G0W0@ωB97X-D3(BJ)//ωB97X-D3(BJ) gives gaseous ZrCl4(NHMe2) (name: tetrachloro(dimethylamine)zirconium) (remark: not checked against measurements) a binding energy of occupied level 13, counted from the highest, with levels of like energy grouped of 18.2 eV, a binding energy of occupied level 14, counted from the highest, with levels of like energy grouped of 22.3 eV, a binding energy of occupied level 15, counted from the highest, with levels of like energy grouped of 24.0 eV, a binding energy of occupied level 16, counted from the highest, with levels of like energy grouped of 24.1 eV, a binding energy of occupied level 17, counted from the highest, with levels of like energy grouped of 24.4 eV and a binding energy of occupied level 18, counted from the highest, with levels of like energy grouped of 29.8 eV.
G0W0@ωB97X-D3(BJ)//ωB97X-D3(BJ) predicts that gaseous WOF4(AsH3) (name: (arsine)tetrafluorooxotungsten) (remark: not checked against measurements) has a binding energy of occupied level 13, counted from the highest, with levels of like energy grouped of 22.0 eV, a binding energy of occupied level 14, counted from the highest, with levels of like energy grouped of 29.4 eV, a binding energy of occupied level 15, counted from the highest, with levels of like energy grouped of 36.5 eV and a binding energy of occupied level 16, counted from the highest, with levels of like energy grouped of 37.1 eV.
G0W0@ωB97X-D3(BJ)//ωB97X-D3(BJ) predicts that gaseous CoMe2 (name: dimethylcobalt) (remark: not checked against measurements) has a binding energy of occupied level 13, counted from the highest, with levels of like energy grouped of 13.4 eV, a binding energy of occupied level 14, counted from the highest, with levels of like energy grouped of 13.5 eV, a binding energy of occupied level 15, counted from the highest, with levels of like energy grouped of 13.7 eV, a binding energy of occupied level 16, counted from the highest, with levels of like energy grouped of 13.7 eV, a binding energy of occupied level 17, counted from the highest, with levels of like energy grouped of 13.7 eV and a binding energy of occupied level 18, counted from the highest, with levels of like energy grouped of 14.0 eV.
G0W0@ωB97X-D3(BJ)//ωB97X-D3(BJ) gives gaseous RhCp(C2Me2)(CO) (name: (2-butyne)(carbonyl)(cyclopentadienyl)rhodium) (remark: not checked against measurements) a binding energy of occupied level 13, counted from the highest, with levels of like energy grouped of 14.7 eV, a binding energy of occupied level 14, counted from the highest, with levels of like energy grouped of 14.9 eV, a binding energy of occupied level 15, counted from the highest, with levels of like energy grouped of 15.0 eV, a binding energy of occupied level 16, counted from the highest, with levels of like energy grouped of 15.2 eV, a binding energy of occupied level 17, counted from the highest, with levels of like energy grouped of 16.1 eV and a binding energy of occupied level 18, counted from the highest, with levels of like energy grouped of 17.6 eV.